Simulation summary

| Compound | Space group | Case | Theory | Remark | Result |
|---|---|---|---|---|---|
| 4H-SiC | P63mc | W on Si's site, 4H polytype, quasi-cubic (k) Si site, neutral, 2 unpaired electrons, 1e20 defects/cm³ | r2SCAN + T-matrix and Boltzmann transport | this method missed its lab check; leaves out scattering by the defect's spin or reorientation | in-plane (⊥ c) lattice thermal conductivity at 300 K 142 W/(m K); lattice thermal conductivity along the c axis at 300 K 122 W/(m K) |
| ZnInGaO4 (indium gallium zinc oxide) | R3m | vanadium substituting for In, ordered structure, charge state +2, phonon-carrier scattering neglected, defect concentration 1×10²⁰ cm⁻³, directionally averaged | PBEsol (partly with r2SCAN force constants) + T-matrix and Boltzmann transport | the same calculation in r2SCAN missed its lab check on dopants that give free carriers; the defect's scattering is probably a little low; the change in the bonds probably reaches beyond the atoms calculated; the real, disordered material conducts heat much less well | κ_L (300 K, defect IFC perturbation only) 16.9 W/(m K) |